Simulation summary

| Crystal | System | Theory | Remark | Result |
|---|---|---|---|---|
| isolated neutral La–Tl diatomic system | lowest-energy state found, with respect to the isolated atoms | scalar-relativistic LDA | not checked against measurements; lacks spin-orbit coupling, which matters here | potential energy of interaction with the atoms 1.2 Å apart 151.7 eV; potential energy of interaction with the atoms 1.3 Å apart 101.2 eV; potential energy of interaction with the atoms 1.4 Å apart 68.54 eV; potential energy of interaction with the atoms 1.5 Å apart 46.87 eV; potential energy of interaction with the atoms 1.6 Å apart 32.08 eV; potential energy of interaction with the atoms 1.8 Å apart 14.49 eV |
| isolated neutral Co–Tc diatomic system | lowest-energy state found, with respect to the isolated atoms | scalar-relativistic Hartree-Fock | not checked against measurements | potential energy of interaction with the atoms 2 Å apart 3.517 eV |
| an isolated pair of neutral Cu and Sn atoms | lowest electronic state found, relative to the separate atoms | scalar-relativistic Hartree-Fock | not checked against measurements | potential energy of interaction with the atoms 0.7 Å apart 670.3 eV; potential energy of interaction with the atoms 0.8 Å apart 412.4 eV; potential energy of interaction with the atoms 0.9 Å apart 261.4 eV; potential energy of interaction with the atoms 1 Å apart 166.3 eV; potential energy of interaction with the atoms 1.1 Å apart 103.0 eV; potential energy of interaction with the atoms 1.2 Å apart 64.35 eV |
| isolated neutral O–Y diatomic system | lowest-energy state found, with respect to the isolated atoms | scalar-relativistic CCSD(T) | not checked against measurements | potential energy of interaction with the atoms 0.7 Å apart 221.3 eV; potential energy of interaction with the atoms 0.8 Å apart 126.1 eV; potential energy of interaction with the atoms 0.9 Å apart 70.70 eV; potential energy of interaction with the atoms 1 Å apart 38.95 eV; potential energy of interaction with the atoms 1.1 Å apart 20.46 eV; potential energy of interaction with the atoms 1.2 Å apart 9.354 eV |
| isolated neutral V–Rb diatomic system | lowest-energy state found, with respect to the isolated atoms | scalar-relativistic Hartree-Fock | not checked against measurements | potential energy of interaction with the atoms 0.25 Å apart 8988.7 eV; potential energy of interaction with the atoms 0.3 Å apart 5915.5 eV; potential energy of interaction with the atoms 0.35 Å apart 4081.5 eV; potential energy of interaction with the atoms 0.4 Å apart 2788.7 eV; potential energy of interaction with the atoms 0.45 Å apart 1972.4 eV; potential energy of interaction with the atoms 0.5 Å apart 1445.0 eV |
| isolated neutral Ge–Cd diatomic system | lowest-energy state found, with respect to the isolated atoms | scalar-relativistic LDA | not checked against measurements | potential energy of interaction with the atoms 0.3 Å apart 9428.4 eV; potential energy of interaction with the atoms 0.4 Å apart 4433.3 eV; potential energy of interaction with the atoms 0.45 Å apart 3169.0 eV; potential energy of interaction with the atoms 0.5 Å apart 2251.6 eV; potential energy of interaction with the atoms 0.6 Å apart 1214.8 eV; potential energy of interaction with the atoms 0.7 Å apart 713.9 eV |
| isolated neutral Be–La diatomic system | lowest-energy state found, with respect to the isolated atoms | scalar-relativistic Hartree-Fock | not checked against measurements | potential energy of interaction with the atoms 1.5 Å apart 9.156 eV; potential energy of interaction with the atoms 1.6 Å apart 6.657 eV; potential energy of interaction with the atoms 1.8 Å apart 3.321 eV; potential energy of interaction with the atoms 2 Å apart 1.554 eV; potential energy of interaction with the atoms 2.2 Å apart 0.568 eV; potential energy of interaction with the atoms 2.4 Å apart -0.017 eV |
| isolated neutral Y–Ru diatomic system | lowest-energy state found, with respect to the isolated atoms | scalar-relativistic ωB97M-V | not checked against measurements | potential energy of interaction with the atoms 0.3 Å apart 10311.5 eV; potential energy of interaction with the atoms 0.35 Å apart 6986.4 eV; potential energy of interaction with the atoms 0.4 Å apart 4972.7 eV; potential energy of interaction with the atoms 0.45 Å apart 3493.2 eV; potential energy of interaction with the atoms 0.5 Å apart 2506.6 eV; potential energy of interaction with the atoms 0.6 Å apart 1402.6 eV |
| isolated neutral N–Au diatomic system | lowest-energy state found, with respect to the isolated atoms | scalar-relativistic Hartree-Fock | not checked against measurements | potential energy of interaction with the atoms 0.5 Å apart 859.1 eV; potential energy of interaction with the atoms 0.6 Å apart 473.8 eV; potential energy of interaction with the atoms 0.7 Å apart 266.2 eV; potential energy of interaction with the atoms 0.8 Å apart 153.9 eV; potential energy of interaction with the atoms 0.9 Å apart 91.65 eV; potential energy of interaction with the atoms 1 Å apart 55.76 eV |
| isolated neutral Cr–Mo diatomic system | lowest-energy state found, with respect to the isolated atoms | scalar-relativistic ωB97M-V | not checked against measurements | potential energy of interaction with the atoms 0.25 Å apart 10319.5 eV; potential energy of interaction with the atoms 0.3 Å apart 6819.8 eV; potential energy of interaction with the atoms 0.35 Å apart 4543.8 eV; potential energy of interaction with the atoms 0.4 Å apart 3161.2 eV; potential energy of interaction with the atoms 0.45 Å apart 2269.8 eV; potential energy of interaction with the atoms 0.5 Å apart 1662.4 eV |
| isolated neutral Ca–Pd diatomic system | lowest-energy state found, with respect to the isolated atoms | scalar-relativistic ωB97M-V | not checked against measurements | potential energy of interaction with the atoms 2 Å apart -0.687 eV |
| an isolated pair of neutral Sr and Xe atoms | lowest electronic state found, relative to the separate atoms | scalar-relativistic PBE0 | not checked against measurements | potential energy of interaction with the atoms 0.8 Å apart 624.0 eV; potential energy of interaction with the atoms 0.9 Å apart 401.9 eV; potential energy of interaction with the atoms 1 Å apart 272.0 eV; potential energy of interaction with the atoms 1.1 Å apart 190.2 eV; potential energy of interaction with the atoms 1.2 Å apart 135.2 eV; potential energy of interaction with the atoms 1.3 Å apart 97.09 eV |
| an isolated pair of neutral Kr and Ru atoms | lowest electronic state found, relative to the separate atoms | scalar-relativistic r²SCAN | not checked against measurements | potential energy of interaction with the atoms 2.4 Å apart 0.702 eV; potential energy of interaction with the atoms 2.6 Å apart 0.306 eV; potential energy of interaction with the atoms 2.8 Å apart 0.127 eV; potential energy of interaction with the atoms 3 Å apart 0.044 eV; potential energy of interaction with the atoms 3.25 Å apart 0.000 eV |
| isolated neutral Pd–In diatomic system | lowest-energy state found, with respect to the isolated atoms | scalar-relativistic Hartree-Fock | not checked against measurements | potential energy of interaction with the atoms 0.8 Å apart 625.8 eV; potential energy of interaction with the atoms 0.9 Å apart 391.9 eV; potential energy of interaction with the atoms 1 Å apart 253.6 eV; potential energy of interaction with the atoms 1.1 Å apart 165.6 eV; potential energy of interaction with the atoms 1.2 Å apart 109.4 eV; potential energy of interaction with the atoms 1.3 Å apart 72.68 eV |
| isolated neutral H–As diatomic system | lowest-energy state found, with respect to the isolated atoms | scalar-relativistic ωB97M-V | not checked against measurements | potential energy of interaction with the atoms 0.25 Å apart 430.7 eV; potential energy of interaction with the atoms 0.3 Å apart 280.8 eV; potential energy of interaction with the atoms 0.35 Å apart 192.8 eV; potential energy of interaction with the atoms 0.4 Å apart 138.2 eV; potential energy of interaction with the atoms 0.45 Å apart 102.4 eV; potential energy of interaction with the atoms 0.5 Å apart 77.59 eV |
| isolated neutral Be–Cd diatomic system | lowest-energy state found, with respect to the isolated atoms | scalar-relativistic PBE0 | not checked against measurements | potential energy of interaction with the atoms 0.4 Å apart 776.0 eV; potential energy of interaction with the atoms 0.45 Å apart 566.6 eV; potential energy of interaction with the atoms 0.5 Å apart 426.0 eV; potential energy of interaction with the atoms 0.6 Å apart 255.5 eV; potential energy of interaction with the atoms 0.7 Å apart 156.9 eV; potential energy of interaction with the atoms 0.8 Å apart 95.89 eV |
| isolated neutral Ti–Rb diatomic system | lowest-energy state found, with respect to the isolated atoms | scalar-relativistic LDA | not checked against measurements | potential energy of interaction with the atoms 2 Å apart 1.486 eV; potential energy of interaction with the atoms 2.2 Å apart 0.254 eV; potential energy of interaction with the atoms 2.4 Å apart -0.321 eV; potential energy of interaction with the atoms 2.6 Å apart -0.668 eV; potential energy of interaction with the atoms 2.8 Å apart -0.893 eV |
| isolated neutral Al–Mo diatomic system | lowest-energy state found, with respect to the isolated atoms | scalar-relativistic ωB97M-V | not checked against measurements | potential energy of interaction with the atoms 1.1 Å apart 66.21 eV; potential energy of interaction with the atoms 1.2 Å apart 42.90 eV; potential energy of interaction with the atoms 1.3 Å apart 27.65 eV; potential energy of interaction with the atoms 1.4 Å apart 17.76 eV; potential energy of interaction with the atoms 1.5 Å apart 11.31 eV; potential energy of interaction with the atoms 1.6 Å apart 7.083 eV |
| isolated neutral Ga–Bi diatomic system | lowest-energy state found, with respect to the isolated atoms | scalar-relativistic r²SCAN | not checked against measurements; lacks spin-orbit coupling, which matters here | potential energy of interaction with the atoms 1.1 Å apart 133.9 eV; potential energy of interaction with the atoms 1.2 Å apart 84.53 eV; potential energy of interaction with the atoms 1.3 Å apart 53.92 eV; potential energy of interaction with the atoms 1.4 Å apart 34.55 eV; potential energy of interaction with the atoms 1.5 Å apart 22.05 eV; potential energy of interaction with the atoms 1.6 Å apart 13.89 eV |
| neutral La atom interacting with a second neutral La atom in vacuum | lowest-energy state found, with respect to the isolated atoms | scalar-relativistic MP2 | not checked against measurements | potential energy of interaction with the atoms 1.5 Å apart 56.08 eV; potential energy of interaction with the atoms 1.6 Å apart 37.62 eV; potential energy of interaction with the atoms 1.8 Å apart 16.02 eV; potential energy of interaction with the atoms 2 Å apart 5.410 eV; potential energy of interaction with the atoms 2.2 Å apart 0.137 eV; potential energy of interaction with the atoms 2.4 Å apart -2.037 eV |
| isolated neutral Tc–Sn diatomic system | lowest-energy state found, with respect to the isolated atoms | scalar-relativistic LDA | not checked against measurements | potential energy of interaction with the atoms 1.4 Å apart 41.96 eV; potential energy of interaction with the atoms 1.5 Å apart 26.91 eV; potential energy of interaction with the atoms 1.6 Å apart 16.38 eV; potential energy of interaction with the atoms 1.8 Å apart 4.097 eV; potential energy of interaction with the atoms 2 Å apart -1.391 eV; potential energy of interaction with the atoms 2.2 Å apart -3.524 eV |
| isolated neutral Ar–Sc diatomic system | lowest-energy state found, with respect to the isolated atoms | scalar-relativistic ωB97M-V | not checked against measurements | potential energy of interaction with the atoms 3 Å apart 0.197 eV; potential energy of interaction with the atoms 3.25 Å apart 0.110 eV; potential energy of interaction with the atoms 3.5 Å apart 0.052 eV |
| isolated neutral I–Ir diatomic system | lowest-energy state found, with respect to the isolated atoms | scalar-relativistic CCSD(T) | not checked against measurements | potential energy of interaction with the atoms 1.1 Å apart 212.1 eV |
| an isolated pair of neutral Co and Ta atoms | lowest electronic state found, relative to the separate atoms | scalar-relativistic CCSD(T) | not checked against measurements; lacks spin-orbit coupling, which matters here; less sure, as one determinant describes the pair poorly | potential energy of interaction with the atoms 1.8 Å apart -1.223 eV; potential energy of interaction with the atoms 2 Å apart -1.673 eV |
| isolated neutral Ar–Re diatomic system | lowest-energy state found, with respect to the isolated atoms | scalar-relativistic MP2 | not checked against measurements; lacks spin-orbit coupling, which matters here | potential energy of interaction with the atoms 1.6 Å apart 12.66 eV; potential energy of interaction with the atoms 1.8 Å apart 6.471 eV; potential energy of interaction with the atoms 2 Å apart 3.338 eV; potential energy of interaction with the atoms 2.2 Å apart 1.879 eV; potential energy of interaction with the atoms 2.4 Å apart 1.114 eV; potential energy of interaction with the atoms 2.6 Å apart 0.660 eV |
| isolated neutral Mo–Pt diatomic system | lowest-energy state found, with respect to the isolated atoms | scalar-relativistic MP2 | not checked against measurements; lacks spin-orbit coupling, which matters here | potential energy of interaction with the atoms 1.1 Å apart 147.5 eV; potential energy of interaction with the atoms 1.2 Å apart 89.49 eV; potential energy of interaction with the atoms 1.3 Å apart 53.57 eV; potential energy of interaction with the atoms 1.4 Å apart 31.16 eV; potential energy of interaction with the atoms 1.5 Å apart 16.98 eV; potential energy of interaction with the atoms 2 Å apart -2.783 eV |
| isolated neutral Be–Cl diatomic system | lowest-energy state found, with respect to the isolated atoms | scalar-relativistic PBE0 | not checked against measurements | potential energy of interaction with the atoms 0.07 Å apart 8842.4 eV; potential energy of interaction with the atoms 0.1 Å apart 5259.8 eV; potential energy of interaction with the atoms 0.125 Å apart 3707.3 eV; potential energy of interaction with the atoms 0.15 Å apart 2751.2 eV; potential energy of interaction with the atoms 0.2 Å apart 1684.3 eV; potential energy of interaction with the atoms 0.25 Å apart 1118.1 eV |
| isolated neutral Zn–Hf diatomic system | lowest-energy state found, with respect to the isolated atoms | scalar-relativistic MP2 | not checked against measurements; lacks spin-orbit coupling, which matters here | potential energy of interaction with the atoms 1 Å apart 154.4 eV; potential energy of interaction with the atoms 1.1 Å apart 97.09 eV; potential energy of interaction with the atoms 1.2 Å apart 61.72 eV; potential energy of interaction with the atoms 1.3 Å apart 39.89 eV; potential energy of interaction with the atoms 1.4 Å apart 26.26 eV; potential energy of interaction with the atoms 1.5 Å apart 17.74 eV |
| an isolated pair of neutral Fe and Sb atoms | lowest electronic state found, relative to the separate atoms | scalar-relativistic CCSD(T) | not checked against measurements | potential energy of interaction with the atoms 1.6 Å apart 11.38 eV; potential energy of interaction with the atoms 1.8 Å apart 3.872 eV; potential energy of interaction with the atoms 2 Å apart 0.653 eV; potential energy of interaction with the atoms 2.2 Å apart -0.662 eV |
| isolated neutral Ne–Tl diatomic system | lowest-energy state found, with respect to the isolated atoms | scalar-relativistic CCSD(T) | not checked against measurements; lacks spin-orbit coupling, which matters here | potential energy of interaction with the atoms 2.6 Å apart 0.181 eV; potential energy of interaction with the atoms 2.8 Å apart 0.075 eV; potential energy of interaction with the atoms 3 Å apart 0.025 eV |
| an isolated pair of neutral La and Hf atoms | lowest electronic state found, relative to the separate atoms | scalar-relativistic LDA | not checked against measurements; lacks spin-orbit coupling, which matters here | potential energy of interaction with the atoms 1.1 Å apart 185.9 eV; potential energy of interaction with the atoms 1.2 Å apart 119.3 eV; potential energy of interaction with the atoms 1.3 Å apart 77.16 eV; potential energy of interaction with the atoms 1.4 Å apart 49.28 eV; potential energy of interaction with the atoms 1.5 Å apart 30.96 eV; potential energy of interaction with the atoms 1.6 Å apart 18.75 eV |
| isolated neutral W–Ir diatomic system | lowest-energy state found, with respect to the isolated atoms | scalar-relativistic LDA | not checked against measurements; lacks spin-orbit coupling, which matters here | potential energy of interaction with the atoms 1.8 Å apart -4.513 eV; potential energy of interaction with the atoms 2 Å apart -7.114 eV |